Calculated properties

compound; space group; functional; remark; result
CoNi₂; I4/mmm, tetragonal; SevenNet-0 (machine-learned potential); without LO-TO splitting; highest Γ-point phonon frequency 272 1/cm
HfTiSi2; Amm2; SG4; -; "N(E) within ~0.2 eV of E_F 0.313 states/eV per atom; mean carrier speed at the Fermi energy 3.907 10⁵ m/s; intraband plasma frequency ω_p (isotropic average) 3.274 eV; ρ_0λ averaged over transport directions 23.15 10⁻¹⁶ Ω m²"
TiNb₅C₃; R3, rhombohedral; r2SCAN meta-GGA; -; enthalpy of formation -0.64 eV per atom
Ba₄SSe₃; Pmmm, orthorhombic; DFT (PBEsol); -; "polycrystalline transverse sound velocity 2.179 km/s; Debye temperature from elastic constants 222.0 K"
Ta₂GaSi; R3m, rhombohedral; TM; -; volume per atom 17.1 Å³ per atom
HfTaNbSi₆; P2, monoclinic; BEEF-vdW; -; enthalpy of formation -0.49 eV per atom
Li₂MgCdSb₂; P4̄m2, tetragonal; r2SCAN meta-GGA; -; "density ρ 4.441 g/cc; average nearest-neighbor distance 2.876 angstrom; cell length a 4.707 angstrom; unit cell dimension c 6.650 angstrom; Sb-site bond length averaged over the 8 nearest neighbours 2.882 angstrom"
RuGe; Pm3̄m, cubic; DFT-LDA; -; volume per atom 13.2 Å³ per atom